First-principles data

r2SCAN+rVV10 gives Mn$_{2}$PtTe$_{3}$I$_{2}$ (P$\bar{3}$m1, No. 164) an enthalpy of formation of -0.56 eV/atom. HSE06 predicts that NaCuSnSe$_{2}$ (P3m1, No. 156) has an average volume per atom of 23.9 Å³ per atom. r²SCAN predicts that ZrReB (P$\bar{6}$2m, No. 189) has a shear modulus G of 118.1 GPa and an elastic modulus of 304 GPa. r²SCAN gives FeNi$_{3}$B$_{2}$ (Fmm2, No. 42) an enthalpy of formation of -0.23 eV/atom. HSE06 predicts that ordered AgBr$_{0.5}$Cl$_{0.5}$ (R$\bar{3}$m, No. 166) has an enthalpy of formation of -0.54 eV/atom. r²SCAN gives BaOs$_{2}$O$_{6}$ (C2/m, No. 12) a net spin moment of 0.00 μB/atom. GGA-PBEsol gives niobium(III) oxide (R$\bar{3}$c, No. 167) an enthalpy of formation of -2.26 eV/atom. r²SCAN predicts that Cs$_{2}$RuH$_{6}$Te (P$\bar{3}$m1, No. 164) has an enthalpy of formation of -0.14 eV/atom. GGA-PBE predicts that YNiB (P6$_{3}$/mmc, No. 194) has a ρ of 5.91 g/cc, a signed distance to the hull of all other phases (positive above) of 148 meV/atom, a cohesive energy E$_{c}$ of 5.45 eV/atom and a DOS at the Fermi level of 0.93 per eV per atom. r²SCAN gives NaScTi$_{2}$O$_{6}$ (R3, No. 146) a ρ of 3.95 g/cc, a signed distance to the hull of all other phases (positive above) of 19 meV/atom and a cohesive energy E$_{c}$ of 6.42 eV/atom. r²SCAN gives KAgF6 (R-3) a net spin moment of 0.00 μB/atom. r²SCAN gives Lu2TaNbO8 (P2) an average volume per atom of 11.8 Å³ per atom.